Computed values

HfVTi₂O₈ (space group Cmm2), (100) biaxial strain, ε = +1% | optB86b-vdW | net magnetization 0.08 μB/atom
ordered In₀.₅Al₀.₅Sb (space group P3m1), (0001) biaxial strain, ε = -0.5% | PBEsol (remark: without LO-TO splitting) | highest Γ-point phonon frequency 306 cm^-1
hcp Os | PBE (remark: doubtful) | mean density of states in a window of roughly ±0.2 eV centred on EF 0.589 states/eV per atom
Ta₉Co₂S₆ (space group P-62m), (0001) biaxial strain, ε = -0.75% | SevenNet-0 (machine-learned potential) | volume 18.0 Å3/atom
W₂MoS₆, free-standing 2D crystal, ε = +4.8% along the shortest lattice translation, zero transverse strain | PBEsol | ionization potential (IP) 5.74 eV
GdZnTl (space group P6₃/mmc) | MACE-MPA-0 (machine-learned potential) | B0 56 GPa
ordered PbS₀.₉Se₀.₁ (space group C2/m) | PET-OMAD-S (machine-learned potential) | isotropic shear modulus μ (Hill approximation) 24.95 GPa | VRH Young's modulus 64.68 GPa | ν_VRH 0.296 | longitudinal sound speed in the polycrystalline material 3.326 km/s | aggregate shear-wave velocity VS 1.790 km/s | elastic Debye temperature θD 200.8 K
NbW3 (space group Cmmm), -3% biaxial strain in the (001) plane | PBEsol | volume 15.5 Å3/atom